Computed values

TaRuRhPd (Pmmm); r²SCAN; electrons per atom (filled shells, Ta 5d): 3.7; band centre from the Fermi level (filled shells, Ta 5d): -3.22 eV; electrons per atom (filled shells, Ru 4d): 7.3; band centre from the Fermi level (filled shells, Ru 4d): -2.53 eV; electrons per atom (filled shells, Rh 4d): 8.2; band centre from the Fermi level (filled shells, Rh 4d): -3.03 eV
Dy2CoGe2 (C2/m); r²SCAN; electrons per atom (filled shells, Ge 4p): 3.0; band centre from the Fermi level (filled shells, Ge 4p): -2.83 eV
Li2PbGeO4 (Pmn21); r²SCAN; electrons per atom (filled shells, Ge 4p): 1.0; band centre from the valence band top (filled shells, Ge 4p): -4.16 eV; electrons per atom (filled shells, O 2p): 5.1; band centre from the valence band top (filled shells, O 2p): -2.58 eV
neodymium triformate (Nd(HCO2)3) (R3m); r²SCAN; electrons per atom (filled shells, Nd 5d): 1.1; band centre from the valence band top (filled shells, Nd 5d): -3.68 eV; electrons per atom (filled shells, H 1s): 0.8; band centre from the valence band top (filled shells, H 1s): -5.43 eV; electrons per atom (filled shells, C 2p): 1.9; band centre from the valence band top (filled shells, C 2p): -5.73 eV
BaAgZnBi2 (I-4m2); r2SCAN+rVV10; electrons per atom (filled shells, Ba 5p): 6.0; band centre from the Fermi level (filled shells, Ba 5p): -14.17 eV; electrons per atom (filled shells, Ag 4d): 9.9; band centre from the Fermi level (filled shells, Ag 4d): -4.85 eV; electrons per atom (filled shells, Zn 3d): 10; band centre from the Fermi level (filled shells, Zn 3d): -7.51 eV
Sr2Mg4Sn3Bi (P-4m2); r²SCAN; electrons per atom (filled shells, Sn 5s): 1.7; band centre from the Fermi level (filled shells, Sn 5s): -7.39 eV; electrons per atom (filled shells, Sn 5p): 4.2; band centre from the Fermi level (filled shells, Sn 5p): -2.08 eV; electrons per atom (filled shells, Bi 6s): 1.9; band centre from the Fermi level (filled shells, Bi 6s): -11.39 eV
BaCu2Te2Se6 (P-1); r2SCAN+rVV10; electrons per atom (filled shells, Ba 5p): 6.0; band centre from the valence band top (filled shells, Ba 5p): -13.26 eV; electrons per atom (filled shells, Cu 3d): 9.5; band centre from the valence band top (filled shells, Cu 3d): -3.21 eV; electrons per atom (filled shells, Te 5s): 1.9; band centre from the valence band top (filled shells, Te 5s): -11.29 eV
Ca3Mg2Cu4 (C2/m); r²SCAN; electrons per atom (filled shells, Cu 3d): 9.9; band centre from the Fermi level (filled shells, Cu 3d): -3.04 eV
LaPd5Ag2 (I4/mmm); r²SCAN; electrons per atom (filled shells, Ag 4d): 9.8; band centre from the Fermi level (filled shells, Ag 4d): -4.30 eV
C18H26N4NiO4 (P-1); r2SCAN+rVV10; electrons per atom (filled shells, N 2p): 3.3; band centre from the valence band top (filled shells, N 2p): -5.11 eV; electrons per atom (filled shells, H 1s): 0.7; band centre from the valence band top (filled shells, H 1s): -6.11 eV; electrons per atom (filled shells, Ni 3d): 8.3; band centre from the valence band top (filled shells, Ni 3d): -1.58 eV
Ca2PdInO6 (P21/c); r²SCAN; electrons per atom (filled shells, Pd 4d): 7.7; band centre from the Fermi level (filled shells, Pd 4d): -4.02 eV; electrons per atom (filled shells, In 5s): 0.5; band centre from the Fermi level (filled shells, In 5s): -5.27 eV; electrons per atom (filled shells, In 5p): 0.7; band centre from the Fermi level (filled shells, In 5p): -3.34 eV
AgB4O6F (C2); r²SCAN; electrons per atom (filled shells, F 2p): 5.6; band centre from the valence band top (filled shells, F 2p): -4.11 eV
Zr4TiGa3 (Pmm2); r²SCAN; electrons per atom (filled shells, Ga 4p): 2.4; band centre from the Fermi level (filled shells, Ga 4p): -2.19 eV
TlCrTeO6 (P-31c); r²SCAN; electrons per atom (filled shells, Tl 6s): 0.8; band centre from the valence band top (filled shells, Tl 6s): -6.54 eV; electrons per atom (filled shells, Tl 6p): 0.7; band centre from the valence band top (filled shells, Tl 6p): -4.74 eV; electrons per atom (filled shells, Cr 3d): 4.1; band centre from the valence band top (filled shells, Cr 3d): -1.95 eV
RbTa3O6(TeO3)2 (Pbcm); r²SCAN; electrons per atom (filled shells, Te 5p): 1.8; band centre from the valence band top (filled shells, Te 5p): -4.19 eV; electrons per atom (filled shells, O 2p): 4.9; band centre from the valence band top (filled shells, O 2p): -2.47 eV
ErZnGa (P63/mmc); r²SCAN; electrons per atom (filled shells, Er 5d): 2.3; band centre from the Fermi level (filled shells, Er 5d): -2.34 eV; electrons per atom (filled shells, Zn 3d): 9.9; band centre from the Fermi level (filled shells, Zn 3d): -7.55 eV; electrons per atom (filled shells, Ga 4s): 1.3; band centre from the Fermi level (filled shells, Ga 4s): -6.76 eV